## FeIr3Ni2Si3 [P3m1]
PBEsol results
density of states within about 0.2 eV of the Fermi level: 0.676 states/eV per atom
spin polarisation near the Fermi level: 9.08 %
largest spin moment on one atom: 1.470 μB

## AgAuB2C2 [P-3m1], -2% (0001) biaxial strain
r2SCAN+rVV10 results
density of states within about 0.2 eV of the Fermi level: 0.225 states/eV per atom

## ordered NbW<sub>0.5</sub>Mo<sub>0.5</sub>Se<sub>4</sub> [No. 44], -4.5% biaxial strain in the (010) plane
PBE+D3(BJ) results
energy relative to the unstrained cell: 59.38 meV/atom
mean in-plane stress, positive in tension: -10.73 GPa

## GeTiCSn [Pmm2], on the lattice of GePbCSn
PBE results
mean distance to the nearest neighbour: 2.397 Å
mean distance from the Ti site to its 2 nearest neighbours: 2.215 Å